At the ωB97M-V/SMD//B3LYP-D4 with no outer waters level, the dication [Cr(NH3)3(OH)(H2O)2]²⁺ in water (six-coordinate octahedral, total spin 3/2) shows a lowest Wiberg bond order from Cr to ammonia of 0.36, a highest Wiberg bond order from Cr to ammonia of 0.41, a WBO(Cr–OH) of 0.67, a lowest Cr–OH2 Wiberg bond index of 0.25 and a largest Wiberg index between chromium and any aqua ligand of 0.28.